Simulation summary

At the optB88-vdW//rev-vdW-DF2 level, CH$_3$C(O)$_2$CHC(CH$_3$)O(ads) on Cu(111) (remark: the same calculation in rev-vdW-DF2 missed its lab check) shows a reaction energy to form it from the gases CH$_4$, H$_2$O and H$_2$ of 5.69 eV.

At the ωB97M-V/SMD//B3LYP-D4 level, the wet-etch step in which aqueous NH$_2$O⁻ breaks the Ge-Si bond of the SiGe cluster model GeH$_2$(SiH$_3$)-SiH$_3$ (explicit solvation by 3 extra waters, 1 molar etchant, direct channel, not via an adduct) (remark: this method missed its lab check) shows a Gibbs energy change ΔG for forming the prereaction complex from the separated reactants at 25 °C of 29.3 kJ/mol, a Gibbs energy with respect to the infinitely separated reactants of the intermediate with the bond cleaved and a new group attached to the centre at 25 °C of 100.8 kJ/mol, a free energy of the second transition state (Ge–O bond formation and hydrogen transfer) with respect to the isolated reactants at 25 °C of 126.1 kJ/mol and a free energy of the product complex with respect to the isolated reactants at 25 °C of 22.4 kJ/mol.

At the HISS level, missing O atom with N added, near the boundary of amorphous HfO$_2$ on amorphous In$_3$GaZn$_2$O$_8$ (distance from interface 1 into the amorphous HfO$_2$: 0.1 Å) (remark: one site in one model; a lower structure may be missing; not checked against measurements) shows a N binding energy at fixed charge state q = +2 (free-atom reference, positive = bound) of 1.03 eV and a dissociation energy for release of a free N atom, E$_F$ = E$_{CBM}$ of a-In$_3$GaZn$_2$O$_8$ of 4.33 eV.

At the hybrid DFT (HSE06) level, Si$_3$N$_4$/Si(111) interface with a nearby nitrogen vacancy (z = 3.6 Å into a-Si$_3$N$_4$ (z = 0 at interface 2), bonding neighbors: 3 Si) (remark: one site in one model; the carrier is trapped on other atoms nearby; this method missed its lab check) shows an A$_{iso}$(29Si) of the atom with the highest spin population, q = +2 of -1083.2 MHz.

At the r²SCAN on r²SCAN+rVV10 geometries level, a surface Sn atom (bonded to 6 O; 1.2 Å below the surface's top heavy atom; one of 6 alike) of clean rutile SnO$_2$(110) surface shows a ground-state partial charge on Sn from Bader analysis of 2.52 e and a final-state Bader charge of Sn, including the core-hole charge of 2.83 e.

According to HSE06 + one-dimensional multiphonon theory, Sn on Si's site next to a vacancy of Si in diamond cubic Si [Fd-3m] (net spin 1 μB at charge +1 and 2 μB at charge 0) (remark: it has rearranged away from the named sites; the spin is unsure; from an extrapolated curve; other routes probably dominate; such values missed their lab check badly, and real capture can be far faster) has a direct MPE hole capture cross section at 300 K (initial charge 0) of 3.1e-18 cm², a direct MPE hole capture cross section at 150 K (initial charge 0) of 9.7e-19 cm², a direct MPE hole capture cross section at 450 K (initial charge 0) of 8.5e-18 cm², a hole trapping coefficient at 300 K via direct multiphonon emission, trap charge state 0 prior to capture of 4.9e-11 cm³/s and a local Arrhenius activation energy of the cross-section for capturing a hole at charge 0, near 300 K of 0.06 eV.

At the LDA on r²SCAN+rVV10 geometries level, a freestanding (110)-oriented tetragonal HfO$_2$ (P42/nmc) thin film with a thickness of 6 cation layers (orientation referred to a 3.6 Å × 3.6 Å × 5.2 Å cell, in-plane strain ε$_{xx}$ = ε$_{yy}$ = +1.5%, uncovered faces, symmetry kept fixed) (remark: not checked against measurements) shows a parent-crystal energy at the film's strain, referenced to the bulk monoclinic P21/c phase at zero strain of 160.3 meV per cation.

At the binary-encounter-Bethe (BEB) theory on Hartree-Fock orbitals with an ωB97M-V threshold level, gaseous BS (name: boron monosulfide) (remark: not checked against measurements) shows a total electron impact ionisation cross-section at 100 eV of 5.02 Å², a total electron impact ionisation cross-section at 200 eV of 3.74 Å², a total electron impact ionisation cross-section at 500 eV of 2.09 Å² and a total electron impact ionisation cross-section at 1000 eV of 1.24 Å².

According to r²SCAN+rVV10, Pca2₁ HfO$_2$ with 6.25% Gd on cation sites, compensated by vacancies on 1.56% of O sites ((001) film, +3% biaxial strain, one Hf$_{30}$Gd$_2$O$_{63}$ SQS) has a crystal volume per cation-sublattice site of 35.05 Å³, an avg. polar displacement of anions vs. ideal fluorite lattice sites of 0.231 angstrom and a σ$_{in}$-plane, mean (+ tensile, − compressive) of 11.0 GPa.

According to DFT (r2SCAN), lanthanum and aluminum co-doped monoclinic ZrO$_2$ (P21/c) on 3.12% and 3.12% of cation sites respectively, with 1.56% of O sites vacant for charge compensation (zero stress, one Zr$_{30}$LaAlO$_{63}$ special quasirandom structure (SQS)) has a direction-averaged clamped-strain static permittivity of 20.8, a smallest principal component of the clamped static dielectric tensor of 17.5, an intermediate principal component of the static permittivity tensor (clamped) of 21.9 and a largest principal low-frequency dielectric constant, clamped (fixed strain) of 22.9.

At the rev-vdW-DF2 level, cyclo[C(CH2CH3)CH2CH2CH2CH2] adsorbed on Ni/Si-terminated NiSi(010) (axes b < a < c) shows a net Bader charge of the adsorbate of -0.61 e, a ΔΦ$_{ads}$ at an area of 1.16 nm² per adsorbate of -0.59 eV and an ω$_{max}$ of the adsorbate (harmonic) of 3011 cm^-1.

At the PBE0-D3(BJ)//ωB97X-D3(BJ) level, the gas-phase ion-pair formation e⁻ + MoMeCl → MoCl⁺ + CH3⁻ + e⁻ (remark: not checked against measurements) shows a thermochemical reaction threshold ΔE(0 K) of 10.51 eV.

At the transition-state theory on rev-vdW-DF2//r²SCAN+rVV10 (no better than guessing on published processes) level, the initial uptake of methoxo(methyl)bis(methylcyclopentadienyl)hafnium with no inhibitor on bare Cu(111) versus bare amorphous Al2O3 (precursor partial pressure 10 Pa) (remark: this method missed its lab check on sticking probabilities; first steps on ideal surfaces, not a film's selectivity; one patch of a glass that a learned potential made; the limits are for a further step that takes 1 s or no time; this approach missed its lab check on selectivity; uptake on Cu(111) may be too high; uptake on bare Al2O3 may be too high) shows a lower limit of log10 of the uptake rate on Cu(111) over that on bare Al2O3 (150 °C) of -11.7, a lower limit of log10 of the uptake rate on Cu(111) over that on bare Al2O3 (250 °C) of -10.9, a lower limit of log10 of the uptake rate on Cu(111) over that on bare Al2O3 (350 °C) of -10.3, a upper limit of log10 of the uptake rate on Cu(111) over that on bare Al2O3 (150 °C) of -3.4, a upper limit of log10 of the uptake rate on Cu(111) over that on bare Al2O3 (250 °C) of -4.2 and a upper limit of log10 of the uptake rate on Cu(111) over that on bare Al2O3 (350 °C) of -3.5.

According to PBEsol ΔSCF on r²SCAN+rVV10 geometries, a C atom (in a molecule with no bond to the surface; bonded to 3 H and C) of intact adsorbed Si(nPr)(OMe)3 on CH$_3$-terminated amorphous SiO$_2$ (4.1 Si-CH$_3$ nm⁻²) (coverage = 0.69/nm2) (remark: not checked against measurements; one small patch, and a learned potential made the glass) has a core-level C 1s binding-energy shift (relative to C bonded to 3 H and C in gaseous Si(nPr)(OMe)3) of -1.01 eV.

At the r²SCAN+rVV10 level, pseudomorphic Mo/WC(0001) with a clean, W-terminated substrate (3-monolayer film) shows a WF of 4.44 eV, a minimum interatomic distance between the first monolayer and substrate W of 2.68 angstrom, a net atomic charge from Bader analysis, per first-layer atom of 0.02 e, a top-layer spin magnetic moment per atom (Hirshfeld, absolute value) of 0.00 μB and a surface d-band center vs. E$_F$, top layer of -0.14 eV.

According to PBE0-D3(BJ) on r²SCAN+rVV10 geometries, one Kr atom in Si$_3$N$_4$ with an amorphous structure (most stable site in a single supercell, center 2.33 Å from the nearest unperturbed host atom, shortest guest–host distance d(Kr–N) = 2.60 Å) (remark: not checked against measurements; a learned potential made the glass) has an energy of solution from the gas phase (negative if energetically favourable) of 1.88 eV.

At the r²SCAN+rVV10 level, polar o-ZrO$_2$ co-doped on the cation sublattice with Gd (12.5%) and Nb (12.5%) (zero stress, one Zr$_{24}$Gd$_4$Nb$_4$O$_{64}$ special quasirandom structure (SQS)) shows an ECN of Gd of 6.7, an average bond length l$_{av}$ of Gd of 2.291 angstrom, an ECN of Zr of 6.6, an average bond length l$_{av}$ of Zr of 2.147 angstrom, an ECN of Nb of 6.1 and an average bond length l$_{av}$ of Nb of 2.029 angstrom.

At the hybrid DFT (HSE06) level, the molecular O$_2$ interstitial defect in amorphous GaZnO (Ga/Zn = 1/5) (site: beside a void, species at charge 0: triplet O$_2$, metal bonds: Zn at 2.40 Å for one O, none for the other O) (remark: a learned potential made the glass; not checked against measurements, and a related check on crystals missed; one site in one model) shows a (0/2-) transition level below the conduction band of 0.95 eV, a (0/-) acceptor level below the conduction band of 1.14 eV and a (-/2-) double acceptor level below the conduction band of 0.76 eV.

According to r²SCAN+rVV10//rev-vdW-DF2, the reaction Cu(CH3)* + H* → Cu* + CH4* on Al-terminated θ-CuAl2(001) (remark: the same calculation in rev-vdW-DF2 missed its lab check; the saddle is only one stage's, and another may be higher; a lower minimum lies just before the saddle; DFT didn't follow the whole path) has a reaction barrier referenced to the separately adsorbed reactants of 0.62 eV.

At the hybrid DFT (HSE06) level, a Si dangling bond (backed by two Si and one O) near the interface of HfO2/nitrided SiO2 on Si(001) (0.4 Å into the Si from interface 4, the lower (001) face of Si against SiO2) (remark: one site in one model; this method failed its lab check) shows a charge transition level above the Si VBM for +1 → 0, at the fixed geometry of the initial charge state of 0.69 eV, a reorganization energy in the final charge state, q = +1 → 0 of 0.46 eV and an offset ΔQ of the potential energy minima in the configuration coordinate diagram, +1/0 of 3.1 amu^½ Å.

At the ωB97M-V//ωB97X-D3(BJ) level, the gas-phase dissociation MeC≡CMe⁺ → CH3CC + CH3⁺ (parent molecule: 2-butyne) (remark: not checked against measurements) shows a D(0 K) of 6.05 eV.

According to r²SCAN with a full core hole, an O atom (neighbours Ga at 1.88 Å (which has 4 O), Ga at 2.02 Å (5 O), In at 2.17 Å (6 O)) in a-In–Ga–Zn–O with cation ratio In:Ga:Zn = 1:3:2 (pristine structure from quench run 3, 1 eV line broadening, absolute energy scale set by the measured peak of ZnO) (remark: such values missed their lab check; a learned potential made the glass) has an O K-edge XANES onset energy at σ = 0.25 Mb of 531.72 eV, an E$_{centroid}$ (O K-edge XAS, 528–548 eV) of 538.75 eV, a photon energy of the 1st of 2 absorption maxima at the oxygen K edge of 533.2 eV and an O K-edge absorption peak energy (2nd of 2 peaks) of 541.8 eV.

According to PBE0-D3(BJ), the gas-phase reaction Ge(Me-amd)2 → Ge(Me-amd) + Me-amd (Me-amd: N,N'-dimethylacetamidinato) (remark: not checked against measurements) has a bond-breaking enthalpy at 298 K of 282.7 kJ/mol and a ΔS(298 K, 1 bar) for the reaction of 199 J/(mol K).

At the HISS level, interstitial H near the interface of Al2O3 on GaN(0001) (3.7 Å into the amorphous Al2O3 from interface 1, the Ga face, (0001), of GaN against Al2O3, bonded to 1 O at charge +1, bonded to 2 Al at charge -1) (remark: one site in one model; its depth differs with its charge; the same calculation in HSE06 missed its lab check) shows an effective correlation energy U_eff at charge state 0 of -3.90 eV.

According to rev-vdW-DF2, a layer of adsorbed COD on the Rh(211) slab (1.78 nm² cell, cod: 1,5-cyclooctadiene) (remark: a forced packing, past saturation) has a work function Φ at 3.4 nm⁻² of 3.91 eV and a mean net charge per adsorbate from Bader analysis, coverage 3.4 per nm² of -0.15 e.

According to HSE06 on r²SCAN geometries, an H that isn't a hydroxyl's at interstitial H (charge 0; with a neutral H atom or a hole on O) in a-InZnO (In:Zn = 1:5) (remark: a learned potential made the glass; such forms are almost never the stable ones; some sites aren't minima in HSE06; some sites ionize in HSE06) has an average isotropic ¹H hyperfine coupling constant over 10 sites of 740 MHz, a minimum isotropic ¹H HFCC across 10 sites of 412 MHz, a highest ¹H isotropic hyperfine coupling A$_{iso}$ among 10 sites of 991 MHz and a SD (1σ) of ¹H a$_{iso}$ over 10 sites of 165 MHz.

At the ωB97M-V//ωB97X-D3(BJ) level, the gas-phase dissociation IrCp(CO)(NH3)⁺ → IrCp(CO) + NH3⁺ (remark: not checked against measurements; a ground state's spin is unsure) shows a D(0 K) of 5.63 eV.

At the CCSD(T)//PBE0-D3(BJ) level, the gas-phase reaction SeH2 + NH3 → SeH(NH2) + H2 (remark: not checked against measurements) shows a reaction enthalpy at 298 K of 107.5 kJ/mol.

According to PBE0-D3(BJ)//ωB97X-D3(BJ), the loss of F⁻ from SbOF$_3$ on gas-phase electron attachment to leave neutral SbOF$_2$ (remark: not checked against measurements) has a thermochemical reaction threshold ΔE(0 K) of 0.24 eV.

At the ωB97M-V//ωB97X-D3(BJ) level, the gas-phase dissociation SiMe2Br⁺ → SiMeBr + CH3⁺ (remark: not checked against measurements) shows a D(0 K) of 5.46 eV.

At the r²SCAN+rVV10//rev-vdW-DF2 level, the H-elimination step cyclo[C(CH$_3$)CH$_2$CH$_2$CH$_2$CH$_2$]* → cyclo[C(CH$_3$)CH$_2$CH$_2$CH$_2$CH]* + H* on an Ir(211) slab (remark: the same calculation in rev-vdW-DF2 missed its lab check) shows a forward activation barrier from the adsorbed reactant of 0.00 eV.

At the ωB97M-V/SMD//B3LYP-D4 with no outer waters level, [Ge(OH)$_3$(H$_2$O)$_2$]+ in aqueous media (trigonal bipyramidal, S = 0) shows a smallest WBI between Ge and coordinated OH⁻ of 0.78, a largest Ge–O(hydroxo) Wiberg bond index of 0.79, a min. Ge–O(aqua) Wiberg bond order (WBO) of 0.38 and a max. WBI(Ge–OH2) of 0.39.